Relaxed structures from a DFT study of Al on Si's site next to Ti on Hf's site in HfSiO4 (I41/amd)

They can include metastable forms and reference structures, such as a clean host or a free molecule. Learned potentials proposed many of the starting structures, and made any amorphous part.

A periodic cell (AlHf29O120Si29Ti, charge -1), relaxed in DD-r2SCAN (26.9% exact exchange):
180
Lattice="9.8282 3.2761 8.9057 3.2761 -9.8282 -8.9057 -3.2761 9.8282 -8.9057" pbc="T T T"
O 0.001 1.205 -15.911
Si 0 -0.002 -14.846
O 1.207 -3.274 -14.428
O 1.207 0.002 -13.779
Hf 3.28 0.036 -13.364
Si 0.074 3.279 -13.371
O 3.274 -2.057 -12.951
O 3.282 2.074 -12.963
O 0.029 2.072 -12.3
O 0.029 4.485 -12.294
Si 3.276 -3.264 -11.881
Hf 0.004 0.003 -11.885
Si 3.275 3.276 -11.899
O 2.068 0.007 -11.462
O 4.476 -0.008 -11.451
O -2.067 6.555 -11.455
O 2.07 -3.272 -10.811
O 4.482 -3.267 -10.81
O 2.067 3.279 -10.82
O 4.459 3.275 -10.798
Si 3.279 -6.548 -10.387
Si 3.27 -0.002 -10.388
Hf 0.008 3.28 -10.399
Hf 6.543 3.273 -10.411
O 6.548 -1.223 -9.956
O 0.008 1.211 -9.992
O -0.003 5.352 -9.969
O 6.55 1.195 -9.918
O 3.284 -7.756 -9.32
O 3.288 -5.341 -9.32
O 3.266 -1.209 -9.32
O 3.269 1.203 -9.317
O 3.274 5.352 -9.314
Hf 3.276 -3.278 -8.905
Si 0.002 0.001 -8.927
Si 6.545 -0.024 -8.882
Hf 3.279 3.276 -8.917
Si 0.001 6.563 -8.904
O 1.206 -3.277 -8.492
O 5.342 -3.304 -8.488
O 1.207 3.285 -8.496
O 5.335 3.273 -8.479
O 7.764 3.268 -8.476
O 5.352 -6.551 -7.831
O 1.197 0.003 -7.847
O 5.336 -0.035 -7.815
O 7.754 -0.037 -7.815
O -1.205 6.568 -7.834
O 1.207 6.57 -7.834
Hf 3.316 -6.551 -7.404
Si 6.55 -3.34 -7.419
Hf 3.256 -0.001 -7.413
Si 0 3.29 -7.425
Si 6.549 3.265 -7.422
Hf 3.285 6.556 -7.415
O 3.275 -4.48 -7.003
O 3.27 -2.07 -7.004
O 3.269 2.069 -7.006
O 9.828 2.065 -7.003
O 3.272 4.487 -7.003
O 6.547 -4.568 -6.367
O -0.001 2.083 -6.36
O 6.547 2.053 -6.353
O 0 4.501 -6.359
O 6.555 4.475 -6.35
O -0.002 8.676 -6.355
O 6.549 -2.129 -6.348
Ti 6.623 -6.552 -5.982
Si 3.273 -3.275 -5.935
Hf 6.543 -0.031 -5.932
Si 3.271 3.277 -5.94
Hf 0.003 6.579 -5.939
Hf 6.58 6.552 -5.929
O 4.565 -6.548 -5.528
O 2.048 0 -5.524
O 4.47 -0.006 -5.516
O 8.618 -0.009 -5.517
O 2.075 6.562 -5.523
O 4.495 6.552 -5.515
O 8.673 6.553 -5.516
O 2.066 -3.274 -4.867
O 4.481 -3.277 -4.869
O 8.616 -3.287 -4.869
O 2.064 3.279 -4.872
O 4.48 3.274 -4.874
O 8.62 3.273 -4.872
O 2.064 9.839 -4.87
Hf 6.556 -3.313 -4.456
Si 3.254 -0.002 -4.458
Si 9.828 -0.007 -4.451
Hf -0.01 3.281 -4.454
Hf 6.55 3.266 -4.458
Si 3.284 6.559 -4.452
O 6.558 -5.349 -4.055
O 6.545 -1.22 -4.042
O -0.029 1.211 -4.043
O 6.547 1.196 -4.039
O 6.565 5.342 -4.038
O 0.004 5.357 -4.044
O 6.568 7.757 -4.04
O 3.265 -1.208 -3.387
O 9.829 -1.207 -3.38
O 3.267 1.207 -3.39
O 9.827 1.209 -3.393
O 3.277 5.344 -3.392
O 3.279 7.759 -3.382
O 9.8 -5.303 -3.286
Hf 3.276 -3.275 -2.97
Si 6.547 -0.013 -2.972
Hf 3.271 3.277 -2.974
Si 6.561 6.551 -2.97
Hf 9.826 -3.31 -2.938
Hf 3.272 9.858 -2.94
O 1.204 3.276 -2.558
O 5.344 3.274 -2.561
O 7.759 3.273 -2.557
O 5.34 -3.281 -2.547
O 7.752 -3.268 -2.545
O 11.901 -3.261 -2.546
O 5.349 9.814 -2.546
O 1.203 -0.002 -1.916
O 5.338 -0.01 -1.905
O 7.754 -0.006 -1.904
O 5.35 6.554 -1.906
O 7.768 6.553 -1.904
Si 6.547 -3.273 -1.48
Hf 3.267 0.006 -1.489
Hf 9.827 -0.006 -1.492
Si 6.55 3.275 -1.49
Hf 3.276 6.552 -1.491
Si 6.554 9.825 -1.48
O 3.275 -2.061 -1.068
O 3.262 2.073 -1.081
O 9.84 2.068 -1.086
O 3.263 4.481 -1.082
O 9.837 -4.48 -1.014
O 9.833 -2.063 -1.048
O 6.548 -2.066 -0.411
O 6.543 2.064 -0.429
O 6.546 4.487 -0.43
O 6.557 8.618 -0.411
O 6.55 11.031 -0.411
Hf 13.094 -6.549 -0.004
Si 9.843 -3.265 0.026
Hf 6.546 0.004 0.002
Si 3.262 3.278 -0.006
Hf 6.551 6.547 0.003
O 2.063 0.024 0.412
O 4.475 0.027 0.412
O 8.618 0.003 0.415
O 4.48 6.525 0.414
O 8.621 6.557 0.413
O 4.467 3.277 1.046
O 8.609 3.278 1.016
O 8.631 -3.26 1.09
O 11.051 -3.26 1.094
Si 9.826 0 1.482
Si 3.27 0.062 1.484
Hf 6.534 3.276 1.487
Hf 6.55 9.825 1.49
O 6.552 -1.206 1.906
O 6.534 1.2 1.891
O 6.536 5.354 1.891
O 6.554 7.76 1.906
O 9.825 1.208 2.546
O 3.268 1.289 2.537
O 9.831 -1.204 2.555
Hf 9.759 3.282 2.946
Si 6.549 0.004 2.973
Si 6.548 6.549 2.974
O 5.165 3.275 3.3
O 7.729 3.278 3.273
O 7.759 0.005 4.035
O 7.759 6.55 4.036
Al 6.475 3.275 4.45
Hf 9.819 0.007 4.452
O 9.798 2.071 4.864
O 6.527 2.024 5.62
Si 9.812 3.279 5.93
O 8.627 3.279 7.021

A periodic cell (AlHf29O120Si29Ti, charge -1), relaxed in r2SCAN:
180
Lattice="9.8719 3.2906 8.956 3.2906 -9.8719 -8.956 -3.2906 9.8719 -8.956" pbc="T T T"
O 0.001 1.212 -16.003
Si 0 -0.002 -14.93
O 1.214 -3.289 -14.511
O 1.214 0.001 -13.855
Hf 3.295 0.034 -13.44
Si 0.069 3.294 -13.445
O 3.288 -2.065 -13.026
O 3.296 2.079 -13.033
O 0.027 2.079 -12.367
O 0.026 4.507 -12.361
Hf 0.004 0.003 -11.952
Si 3.289 3.291 -11.964
Si 3.291 -3.279 -11.948
O 2.075 0.006 -11.528
O 4.499 -0.009 -11.518
O -2.074 6.584 -11.522
O 2.077 -3.287 -10.87
O 4.504 -3.283 -10.869
O 2.074 3.294 -10.878
O 4.482 3.29 -10.856
Hf 0.007 3.294 -10.457
Hf 6.573 3.288 -10.469
Si 3.294 -6.578 -10.445
Si 3.285 -0.002 -10.447
O 6.577 -1.23 -10.015
O 0.009 1.218 -10.05
O 6.58 1.204 -9.976
O -0.003 5.373 -10.028
O 3.298 -7.792 -9.37
O 3.302 -5.363 -9.371
O 3.281 -1.217 -9.371
O 3.284 1.211 -9.368
O 3.289 5.373 -9.365
Hf 3.29 -3.292 -8.956
Si 0.003 0.001 -8.977
Hf 3.294 3.291 -8.966
Si 0 6.591 -8.955
Si 6.574 -0.023 -8.932
O 1.213 -3.292 -8.542
O 5.364 -3.315 -8.539
O 1.214 3.299 -8.546
O 5.357 3.288 -8.529
O 7.8 3.283 -8.526
O 5.372 -6.58 -7.877
O 1.205 0.003 -7.89
O 5.358 -0.033 -7.858
O 7.791 -0.035 -7.858
O -1.213 6.596 -7.877
O 1.214 6.598 -7.877
Si 6.579 -3.349 -7.462
Hf 3.271 -0.001 -7.455
Si 0 3.304 -7.467
Si 6.579 3.28 -7.464
Hf 3.299 6.585 -7.457
Hf 3.328 -6.58 -7.445
O 3.29 -4.502 -7.045
O 3.285 -2.077 -7.046
O 3.284 2.076 -7.047
O 9.871 2.072 -7.045
O 3.286 4.509 -7.045
O 6.575 -4.581 -6.398
O 6.579 -2.131 -6.383
O -0.001 2.089 -6.394
O 6.576 2.062 -6.386
O 0 4.522 -6.393
O 6.584 4.497 -6.384
O -0.002 8.707 -6.39
Ti 6.649 -6.581 -6.016
Si 3.288 -3.29 -5.969
Hf 6.573 -0.028 -5.965
Si 3.286 3.292 -5.974
Hf 0.002 6.606 -5.973
Hf 6.607 6.581 -5.962
O 4.579 -6.578 -5.562
O 2.057 0 -5.557
O 2.082 6.59 -5.556
O 4.493 -0.006 -5.549
O 8.655 -0.008 -5.55
O 4.516 6.581 -5.549
O 8.705 6.582 -5.548
O 2.073 -3.289 -4.893
O 4.503 -3.291 -4.894
O 8.652 -3.302 -4.894
O 2.071 3.293 -4.897
O 4.502 3.288 -4.899
O 8.656 3.288 -4.898
O 2.071 9.883 -4.895
Hf 6.585 -3.325 -4.482
Si 3.269 -0.002 -4.483
Si 9.871 -0.007 -4.476
Hf -0.01 3.295 -4.479
Hf 6.58 3.282 -4.483
Si 3.297 6.588 -4.477
O 6.587 -5.368 -4.075
O 6.575 -1.226 -4.066
O -0.028 1.218 -4.067
O 6.577 1.204 -4.063
O 0.003 5.377 -4.068
O 6.593 5.364 -4.062
O 6.596 7.794 -4.064
O 3.28 -1.215 -3.404
O 9.872 -1.214 -3.397
O 3.282 1.214 -3.408
O 9.871 1.216 -3.41
O 3.291 5.365 -3.41
O 3.292 7.795 -3.399
O 9.846 -5.324 -3.303
Hf 3.291 -3.29 -2.987
Hf 9.869 -3.325 -2.954
Si 6.576 -0.012 -2.988
Hf 3.285 3.291 -2.991
Si 6.589 6.581 -2.987
Hf 3.287 9.903 -2.956
O 5.361 -3.294 -2.564
O 7.788 -3.282 -2.561
O 11.951 -3.276 -2.562
O 1.211 3.29 -2.574
O 5.365 3.289 -2.577
O 7.796 3.288 -2.573
O 5.371 9.858 -2.562
O 1.211 -0.002 -1.924
O 5.36 -0.009 -1.914
O 7.791 -0.005 -1.912
O 5.372 6.583 -1.914
O 7.804 6.582 -1.913
Si 6.576 -3.287 -1.488
Hf 3.282 0.005 -1.498
Hf 9.871 -0.006 -1.501
Si 6.579 3.29 -1.498
Hf 3.29 6.582 -1.5
Si 6.583 9.869 -1.489
O 3.29 -2.069 -1.076
O 9.877 -2.07 -1.056
O 3.276 2.08 -1.09
O 9.884 2.075 -1.094
O 3.277 4.504 -1.091
O 9.88 -4.502 -1.022
O 6.576 -2.073 -0.411
O 6.573 2.071 -0.43
O 6.576 4.509 -0.43
O 6.586 8.654 -0.411
O 6.579 11.082 -0.411
Hf 13.152 -6.578 -0.004
Si 9.886 -3.279 0.026
Hf 6.575 0.005 0.002
Si 3.277 3.292 -0.008
Hf 6.58 6.576 0.003
O 2.07 0.021 0.411
O 4.497 0.024 0.412
O 8.654 0.003 0.415
O 4.502 6.557 0.414
O 8.657 6.586 0.414
O 4.493 3.291 1.048
O 8.647 3.293 1.024
O 8.666 -3.275 1.098
O 11.101 -3.275 1.102
Si 9.87 0 1.49
Si 3.284 0.056 1.491
Hf 6.565 3.291 1.496
Hf 6.579 9.869 1.498
O 6.58 -1.214 1.915
O 6.564 1.207 1.9
O 6.566 5.375 1.9
O 6.583 7.796 1.915
O 9.874 -1.212 2.572
O 9.87 1.215 2.562
O 3.281 1.287 2.556
Si 6.578 0.004 2.99
Hf 9.805 3.296 2.962
Si 6.578 6.578 2.991
O 5.198 3.289 3.316
O 7.77 3.292 3.291
O 7.796 0.005 4.06
O 7.795 6.578 4.061
Hf 9.863 0.007 4.477
Al 6.51 3.29 4.476
O 9.843 2.078 4.889
O 6.559 2.031 5.654
Si 9.857 3.294 5.964
O 8.664 3.293 7.062

A periodic cell (AlHf29O120Si29Ti, charge +1, net moment 2 μB), relaxed in HSEsol:
180
Lattice="9.8199 3.2733 8.8908 3.2733 -9.8199 -8.8908 -3.2733 9.8199 -8.8908" pbc="T T T"
O 0.015 1.215 -15.891
O 1.205 -3.265 -14.416
O 1.202 -0.011 -13.754
Hf 3.258 -0.002 -13.34
Si 0.033 3.278 -13.338
O 3.279 -2.069 -12.931
O 3.149 2.022 -12.944
O 0.036 2.071 -12.273
O 0.023 4.484 -12.267
Si 3.274 -3.277 -11.855
Hf 0.012 0.001 -11.874
Si 3.29 3.196 -11.875
O -2.073 6.555 -11.451
O 2.073 -0.028 -11.448
O 4.486 0.01 -11.44
O 2.068 -3.276 -10.78
O 4.482 -3.281 -10.781
O 4.533 3.158 -10.844
O 2.103 3.321 -10.791
Si 3.28 -6.547 -10.37
Si 3.273 -0.006 -10.369
Hf 0.008 3.282 -10.381
Hf 6.562 3.33 -10.309
O 6.545 -1.229 -9.951
O 0.042 1.218 -9.989
O 6.554 1.198 -9.965
O -0.003 5.345 -9.963
O 3.263 -7.756 -9.297
O 3.294 -5.347 -9.288
O 3.283 -1.21 -9.295
O 3.26 1.207 -9.303
O 3.313 5.327 -9.297
Hf 3.268 -3.274 -8.888
Si 0.048 0.009 -8.924
Si 6.546 -0.003 -8.888
Hf 3.269 3.266 -8.879
Si 0.003 6.553 -8.89
Hf -3.268 9.814 -8.887
O 1.2 -3.27 -8.479
O 5.335 -3.301 -8.483
O 1.207 3.281 -8.49
O 5.336 3.282 -8.475
O 7.757 3.286 -8.46
O 5.369 -6.565 -7.784
O 1.217 0.001 -7.817
O 5.34 -0.011 -7.813
O 7.751 -0.016 -7.813
O -1.205 6.562 -7.818
O 1.209 6.555 -7.815
Hf 3.267 -6.542 -7.417
Si 6.533 -3.34 -7.399
Hf 3.271 -0.005 -7.401
Si -0.003 3.282 -7.414
Si 6.542 3.277 -7.394
Hf 3.274 6.551 -7.396
O 3.275 -4.485 -6.996
O 3.275 -2.07 -6.998
O 3.269 2.068 -7.004
O 9.815 2.069 -7.01
O 3.265 4.48 -6.997
O 6.482 -4.566 -6.338
O 6.548 -2.122 -6.329
O -0.006 2.071 -6.346
O 6.539 2.061 -6.336
O -0.004 4.489 -6.341
O 6.54 4.489 -6.33
O 0.003 8.663 -6.334
Ti 6.403 -6.571 -6.004
Si 3.275 -3.277 -5.924
Hf 6.541 -0.017 -5.934
Si 3.266 3.271 -5.924
Si 9.816 3.274 -5.936
Hf -0.003 6.56 -5.931
Hf 6.553 6.558 -5.906
O 4.534 -6.524 -5.522
O 2.042 0.002 -5.513
O 4.468 -0.005 -5.519
O 8.609 -0.008 -5.525
O 2.066 6.541 -5.515
O 4.48 6.532 -5.503
O 8.65 6.547 -5.519
O 8.201 -6.387 -5.316
O 2.065 -3.27 -4.853
O 8.61 -3.305 -4.857
O 2.059 3.263 -4.852
O 4.474 3.268 -4.854
O 8.609 3.281 -4.868
O 4.482 -3.286 -4.849
O 2.057 9.84 -4.837
Hf 6.553 -3.27 -4.454
Si 9.816 0.003 -4.452
Hf 6.545 3.269 -4.455
Si 3.256 -0.004 -4.449
Hf -0.008 3.279 -4.448
Si 3.269 6.51 -4.441
O 6.651 -5.4 -4.078
O 6.541 -1.218 -4.045
O -0.055 1.206 -4.046
O 6.545 1.196 -4.045
O -0.001 5.341 -4.043
O 6.554 5.342 -4.032
O 6.544 7.758 -4.033
O 3.268 -1.212 -3.375
O 9.819 -1.197 -3.376
O 3.266 1.199 -3.367
O 9.813 1.212 -3.383
O 3.266 5.314 -3.358
O 3.27 7.717 -3.365
O 9.839 -5.276 -3.208
Hf 3.272 -3.27 -2.963
Si 6.544 -0.008 -2.97
Hf 3.273 3.255 -2.957
Si 6.549 6.549 -2.959
Hf 9.825 -3.255 -2.923
Hf 3.268 9.717 -2.933
O 5.352 -3.324 -2.566
O 7.753 -3.265 -2.555
O 1.213 3.259 -2.55
O 5.344 3.265 -2.571
O 7.768 3.274 -2.577
O 5.331 9.82 -2.552
O 11.891 -3.249 -2.544
O 1.192 0.006 -1.902
O 5.337 -0.012 -1.894
O 7.749 -0.011 -1.894
O 5.34 6.549 -1.884
O 7.762 6.554 -1.894
Si 6.552 -3.287 -1.479
Hf 3.269 -0.003 -1.486
Hf 9.818 0.013 -1.491
Si 6.559 3.27 -1.518
Hf 3.27 6.511 -1.46
Si 6.545 9.822 -1.482
O 3.283 -2.064 -1.077
O 9.816 -2.041 -1.055
O 3.299 2.058 -1.051
O 9.846 2.072 -1.095
O 9.815 -4.453 -0.987
O 3.3 4.457 -1.043
O 6.53 -2.076 -0.406
O 6.564 2.064 -0.44
O 6.56 4.481 -0.444
O 6.545 8.613 -0.41
O 6.546 11.026 -0.407
Si 9.816 -3.225 0.042
Hf 6.537 -0.012 -0.007
Si 3.316 3.254 0.035
Hf 6.542 6.556 -0.002
O 2.064 0.015 0.404
O 4.477 0.018 0.408
O 8.599 0.022 0.412
O 4.475 6.504 0.423
O 8.611 6.541 0.401
O 8.639 3.283 1.007
O 8.611 -3.224 1.111
O 11.029 -3.231 1.105
O 4.5 3.256 1.144
Hf 6.615 3.281 1.372
Si 9.809 0.01 1.481
Si 3.27 0.051 1.48
Hf 6.546 9.818 1.483
O 6.548 -1.184 1.901
O 6.485 1.246 1.9
O 6.521 5.323 1.884
O 6.55 7.744 1.887
O 3.254 1.29 2.536
O 9.807 -1.189 2.568
O 9.804 1.22 2.55
Hf 9.777 3.282 2.946
Si 6.53 0.031 2.968
Si 6.544 6.537 2.961
O 7.658 3.278 3.228
O 7.748 6.531 4.037
O 7.731 0.036 4.057
Hf 9.82 0.008 4.441
Al 6.467 3.442 4.419
O 9.772 2.074 4.84
O 6.514 2.035 5.528
Si 9.801 3.274 5.92
O 8.594 3.233 6.997

A periodic cell (AlHf29O120Si29Ti, net moment 1 μB), relaxed in HSEsol:
180
Lattice="9.8199 3.2733 8.8908 3.2733 -9.8199 -8.8908 -3.2733 9.8199 -8.8908" pbc="T T T"
O 0.004 1.214 -15.891
Si 0 0.002 -14.825
O 1.207 -3.272 -14.413
O 1.211 0.013 -13.756
Hf 3.277 0.02 -13.334
Si 0.027 3.279 -13.338
O 3.263 2.088 -12.985
O 3.27 -2.056 -12.933
O 0.017 2.069 -12.279
O 0.015 4.486 -12.27
Si 3.273 -3.266 -11.859
Hf 0.007 0 -11.872
Si 3.273 3.273 -11.886
O 2.072 0.016 -11.456
O 4.475 0.003 -11.443
O -2.065 6.552 -11.443
O 2.067 -3.273 -10.784
O 4.478 -3.269 -10.781
O 2.065 3.278 -10.807
O 4.462 3.273 -10.791
Si 3.276 -6.543 -10.375
Si 3.271 0.003 -10.371
Hf 0.005 3.279 -10.378
Hf 6.538 3.269 -10.374
O 0.027 1.213 -9.991
O -0.005 5.348 -9.96
O 6.543 -1.227 -9.946
O 6.546 1.193 -9.906
O 3.279 -7.747 -9.296
O 3.285 -5.341 -9.294
O 3.269 -1.207 -9.301
O 3.273 1.207 -9.296
O 3.267 5.344 -9.29
Hf 3.271 -3.27 -8.891
Si 0.031 0.003 -8.925
Si 6.545 -0.028 -8.866
Hf 3.274 3.275 -8.9
Hf 9.812 3.271 -8.895
Si -0.001 6.559 -8.89
O 1.203 -3.28 -8.486
O 5.335 -3.308 -8.475
O 1.204 3.285 -8.494
O 5.329 3.269 -8.476
O 7.756 3.27 -8.47
O 5.356 -6.547 -7.774
O 1.214 0.004 -7.828
O 5.338 -0.041 -7.793
O 7.753 -0.043 -7.794
O -1.206 6.566 -7.814
O 1.204 6.569 -7.813
Hf 3.263 -6.545 -7.421
Si 6.545 -3.345 -7.405
Hf 3.27 0.001 -7.4
Si 0 3.287 -7.414
Si 6.542 3.263 -7.409
Hf 3.272 6.551 -7.4
O 3.273 -4.486 -6.996
O 3.268 -2.07 -7.002
O 3.269 2.068 -7.002
O 9.82 2.065 -7.002
O 3.266 4.485 -6.998
O 6.542 -4.589 -6.352
O 6.546 -2.141 -6.323
O 6.542 2.05 -6.337
O 0.007 2.079 -6.345
O -0.001 4.498 -6.343
O 6.544 4.474 -6.335
O 0 8.681 -6.33
Ti 6.404 -6.547 -5.971
Si 3.269 -3.275 -5.927
Hf 6.544 -0.03 -5.923
Si 3.269 3.275 -5.928
Hf 6.55 6.547 -5.917
Hf 0 6.571 -5.931
O 4.532 -6.541 -5.521
O 2.059 0.003 -5.518
O 4.477 -0.004 -5.511
O 8.613 -0.015 -5.516
O 4.482 6.545 -5.51
O 8.649 6.55 -5.526
O 2.067 6.558 -5.518
O 2.064 -3.27 -4.852
O 4.48 -3.283 -4.858
O 8.604 -3.292 -4.85
O 2.063 3.274 -4.853
O 4.477 3.271 -4.855
O 8.613 3.272 -4.862
O 2.059 9.836 -4.851
Hf 6.544 3.264 -4.455
Hf 6.545 -3.295 -4.441
Si 3.264 0.002 -4.445
Si 9.821 -0.007 -4.445
Hf -0.007 3.279 -4.45
Si 3.272 6.548 -4.439
O 6.537 -5.361 -4.093
O 6.541 -1.219 -4.038
O -0.028 1.21 -4.045
O 6.546 1.197 -4.04
O 6.555 5.337 -4.038
O 0.004 5.35 -4.045
O 6.557 7.751 -4.04
O 3.27 -1.206 -3.373
O 9.821 -1.206 -3.369
O 3.27 1.208 -3.368
O 9.822 1.209 -3.384
O 3.27 5.335 -3.37
O 3.271 7.749 -3.366
O 9.815 -5.29 -3.274
Hf 3.269 -3.266 -2.965
Si 6.544 -0.009 -2.965
Hf 3.269 3.273 -2.961
Si 6.551 6.546 -2.964
Hf 9.817 -3.293 -2.931
Hf 3.274 9.832 -2.929
O 5.334 -3.285 -2.554
O 7.74 -3.278 -2.551
O 1.206 3.272 -2.559
O 5.34 3.27 -2.561
O 7.76 3.271 -2.566
O 11.888 -3.255 -2.549
O 5.345 9.801 -2.548
O 1.205 -0.001 -1.9
O 5.337 -0.006 -1.891
O 7.75 -0.005 -1.892
O 5.344 6.546 -1.89
O 7.76 6.549 -1.894
Si 6.538 -3.274 -1.477
Hf 3.267 0.008 -1.482
Hf 9.819 -0.002 -1.49
Si 6.553 3.272 -1.499
Hf 3.271 6.54 -1.483
Si 6.55 9.816 -1.478
O 3.274 -2.056 -1.072
O 9.81 -2.059 -1.056
O 3.262 2.071 -1.063
O 9.851 2.067 -1.099
O 3.263 4.474 -1.064
O 9.815 -4.477 -1.021
O 6.539 -2.063 -0.407
O 6.553 2.064 -0.425
O 6.555 4.482 -0.427
O 6.555 8.609 -0.403
O 6.543 11.021 -0.403
Si 9.813 -3.261 0.022
Hf 6.539 -0.002 -0.002
Si 3.285 3.273 0.019
Hf 6.542 6.547 -0.001
O 2.061 0.03 0.411
O 4.476 0.033 0.41
O 8.604 0.018 0.412
O 4.478 6.513 0.413
O 8.607 6.538 0.41
O 8.625 3.277 1.002
O 8.609 -3.255 1.097
O 11.025 -3.256 1.09
O 4.48 3.273 1.089
Hf 6.58 3.273 1.429
Si 9.817 0.001 1.48
Si 3.269 0.069 1.483
Hf 6.546 9.815 1.488
O 6.547 -1.192 1.89
O 6.499 1.23 1.91
O 6.5 5.318 1.908
O 6.551 7.738 1.891
O 9.825 1.21 2.548
O 3.267 1.312 2.537
O 9.818 -1.204 2.558
Hf 9.793 3.28 2.934
Si 6.54 0.009 2.973
Si 6.54 6.537 2.973
O 7.748 3.274 3.228
O 5.174 3.272 3.372
O 7.753 0.007 4.036
O 7.752 6.54 4.035
Hf 9.812 0.006 4.445
Al 6.611 3.27 4.487
O 9.791 2.071 4.847
O 6.545 2.012 5.62
Si 9.811 3.277 5.922
O 8.619 3.277 7.013

A periodic cell (AlHf29O120Si29Ti, charge -1), relaxed in HSEsol:
180
Lattice="9.8199 3.2733 8.8908 3.2733 -9.8199 -8.8908 -3.2733 9.8199 -8.8908" pbc="T T T"
O 0.001 1.205 -15.891
Si 0 -0.002 -14.821
O 1.207 -3.271 -14.41
O 1.207 0.002 -13.75
Hf 3.277 0.036 -13.342
Si 0.075 3.277 -13.348
O 3.279 2.073 -12.952
O 3.271 -2.054 -12.936
O 0.029 2.069 -12.273
O 0.028 4.482 -12.267
Si 3.273 -3.261 -11.861
Hf 0.003 0.003 -11.865
Si 3.272 3.273 -11.88
O 2.065 0.009 -11.45
O 4.473 -0.007 -11.439
O -2.065 6.55 -11.443
O 2.068 -3.269 -10.786
O 4.479 -3.264 -10.785
O 2.065 3.276 -10.797
O 4.457 3.273 -10.775
Si 3.277 -6.543 -10.369
Si 3.267 -0.001 -10.371
Hf 0.008 3.277 -10.382
Hf 6.538 3.271 -10.392
O 0.008 1.211 -9.982
O -0.003 5.346 -9.96
O 6.542 -1.222 -9.947
O 6.545 1.196 -9.908
O 3.283 -7.75 -9.297
O 3.287 -5.336 -9.297
O 3.262 -1.209 -9.298
O 3.266 1.203 -9.295
O 3.272 5.346 -9.292
Hf 3.273 -3.274 -8.891
Si 0.002 0.001 -8.912
Si 6.539 -0.024 -8.867
Hf 3.276 3.274 -8.902
Si 0.001 6.557 -8.889
O 1.206 -3.274 -8.484
O 5.337 -3.3 -8.481
O 1.207 3.283 -8.489
O 5.329 3.27 -8.472
O 7.758 3.266 -8.469
O 5.349 -6.546 -7.806
O 1.196 0.003 -7.826
O 5.331 -0.035 -7.795
O 7.748 -0.037 -7.795
O -1.205 6.563 -7.814
O 1.207 6.564 -7.815
Hf 3.312 -6.546 -7.391
Si 6.544 -3.337 -7.407
Hf 3.253 0 -7.401
Si 0 3.288 -7.413
Si 6.544 3.262 -7.41
Hf 3.283 6.55 -7.403
O 3.273 -4.477 -6.998
O 3.267 -2.067 -7
O 3.267 2.067 -7.001
O 9.819 2.062 -6.999
O 3.269 4.484 -6.999
O 6.541 -4.564 -6.349
O 6.544 -2.125 -6.331
O -0.001 2.08 -6.343
O 6.541 2.051 -6.335
O 0.001 4.498 -6.342
O 6.549 4.472 -6.333
O -0.002 8.667 -6.338
Ti 6.614 -6.547 -5.971
Si 3.27 -3.272 -5.925
Hf 6.537 -0.03 -5.922
Si 3.268 3.274 -5.931
Hf 6.574 6.546 -5.919
Hf 0.003 6.573 -5.93
O 4.562 -6.543 -5.525
O 2.045 0 -5.521
O 4.467 -0.006 -5.514
O 8.61 -0.009 -5.514
O 4.492 6.546 -5.513
O 8.665 6.548 -5.513
O 2.073 6.556 -5.52
O 2.063 -3.271 -4.852
O 4.478 -3.273 -4.854
O 8.608 -3.284 -4.854
O 2.062 3.276 -4.857
O 4.477 3.271 -4.859
O 8.612 3.27 -4.858
O 2.062 9.83 -4.854
Si 3.25 -0.002 -4.451
Hf 6.55 -3.31 -4.45
Si 9.819 -0.007 -4.443
Hf -0.01 3.279 -4.447
Hf 6.545 3.263 -4.45
Si 3.281 6.554 -4.445
O 6.552 -5.345 -4.06
O 6.539 -1.221 -4.041
O -0.028 1.211 -4.043
O 6.542 1.195 -4.039
O 6.56 5.337 -4.037
O 0.004 5.352 -4.044
O 6.563 7.752 -4.039
O 3.262 -1.208 -3.375
O 9.82 -1.207 -3.368
O 3.264 1.207 -3.378
O 9.819 1.208 -3.38
O 3.274 5.338 -3.379
O 3.276 7.753 -3.37
O 9.793 -5.298 -3.275
Hf 3.273 -3.273 -2.966
Si 6.541 -0.014 -2.967
Hf 3.268 3.274 -2.969
Si 6.555 6.545 -2.965
Hf 9.818 -3.307 -2.933
Hf 3.269 9.85 -2.935
O 5.335 -3.279 -2.551
O 1.204 3.274 -2.561
O 5.338 3.271 -2.563
O 7.753 3.27 -2.559
O 7.746 -3.266 -2.548
O 11.89 -3.258 -2.548
O 5.344 9.805 -2.549
O 1.203 -0.002 -1.905
O 5.333 -0.01 -1.895
O 7.749 -0.006 -1.894
O 5.345 6.548 -1.895
O 7.761 6.547 -1.894
Si 6.542 -3.27 -1.478
Hf 3.264 0.005 -1.487
Hf 9.819 -0.006 -1.49
Si 6.544 3.272 -1.486
Hf 3.273 6.547 -1.488
Si 6.549 9.817 -1.478
O 3.273 -2.059 -1.073
O 9.825 -2.06 -1.053
O 3.258 2.07 -1.085
O 9.832 2.065 -1.091
O 3.259 4.478 -1.086
O 9.829 -4.478 -1.019
O 6.542 -2.063 -0.404
O 6.536 2.061 -0.421
O 6.539 4.484 -0.422
O 6.552 8.61 -0.404
O 6.544 11.022 -0.403
Hf 13.083 -6.544 -0.004
Si 9.835 -3.262 0.027
Hf 6.54 0.004 0.002
Si 3.259 3.275 -0.005
Hf 6.545 6.541 0.003
O 2.061 0.023 0.404
O 4.472 0.026 0.404
O 8.61 0.003 0.407
O 4.477 6.521 0.406
O 8.613 6.552 0.406
O 8.6 3.276 1.021
O 8.623 -3.257 1.095
O 11.044 -3.257 1.099
O 4.464 3.274 1.052
Si 9.818 0 1.48
Si 3.267 0.061 1.481
Hf 6.527 3.273 1.485
Hf 6.544 9.817 1.487
O 6.546 -1.206 1.896
O 6.529 1.199 1.882
O 6.531 5.348 1.881
O 6.549 7.754 1.896
O 9.817 1.207 2.549
O 3.264 1.288 2.54
O 9.823 -1.205 2.558
Hf 9.751 3.279 2.941
Si 6.543 0.004 2.969
Si 6.543 6.543 2.969
O 5.163 3.272 3.288
O 7.724 3.275 3.263
O 7.754 0.004 4.036
O 7.753 6.544 4.037
Hf 9.811 0.007 4.445
Al 6.469 3.272 4.442
O 9.79 2.069 4.849
O 6.523 2.022 5.617
Si 9.804 3.277 5.92
O 8.619 3.276 7.016
